Simulation summary

## Fe2CoPt (space group I4/mmm)
PBEsol results
enthalpy of formation: -0.07 eV per atom

## CaLa2ZrO6 (space group R-3)
vdW-DF-cx results
calculated minimum direct band gap: 4.257 eV

## HfSiC2 (space group P3m1)
HSE06@PBE results
calculated minimum direct band gap: 1.633 eV

## CaAl2Te4 (space group P-42m)
r²SCAN results
electron band mass: 0.23 m0

## Zr8C4N (space group P-4m2)
SevenNet-l3i5 (machine-learned potential) results
remark: without LO-TO splitting
highest phonon wavenumber at q = 0 (without LO–TO splitting): 547 cm^-1

## LiIr2AuO6 (space group R3)
RPA@r2SCAN results
remark: doubtful: it includes the strain energy of another functional's geometry
enthalpy of formation: -0.57 eV per atom

## AgAl2AsSe2 (space group I-4m2)
PBEsol results
C13: 53.98 GPa
C33: 89.99 GPa
C44: 25.86 GPa
VRH Poisson's ratio: 0.343
vL (polycrystal): 4.544 km/s
transverse sound velocity vt of the polycrystalline aggregate: 2.219 km/s

## MgCr3VS8 (space group R3m)
HSE06 results
calculated band gap Eg: 0.83 eV

## Pt3PbSb2 (space group Cmcm)
r2SCAN+rVV10+SOC results
density of states within about 0.4 eV of the Fermi energy: 0.439 states/eV per atom

## Rb2PdNiH6 (space group P-3m1), on the lattice of K2PdNiH6
MACE-MPA-0 (machine-learned potential) results
bulk modulus K: 43 GPa

## BaPtS3 (space group P63/mmc)
GW (G0W0 from r2SCAN) results
calculated minimum direct band gap: 2.007 eV

## HfPdNiGa (space group F-43m)
PBEsol+SOC results
density of states within about 0.2 eV of the Fermi energy: 0.640 states/eV per atom

## C6N6O3 (space group P2_1), +0.75% (001) biaxial strain
r2SCAN+D3(BJ) results
remark: doubtful
reciprocal of the direction-averaged inverse hole effective mass: 6.367 m0

## Sr3NbN3 (space group Cmcm)
HSE06 results
remark: doubtful
reciprocal of the direction-averaged inverse hole effective mass: 1.271 m0

## Sc4Co2Cu (space group R-3m)
PBEsol results
enthalpy of formation: -0.24 eV per atom

## C4H4I2ZnN2 (space group C2/c)
LDA results
electron band mass: 1.44 m0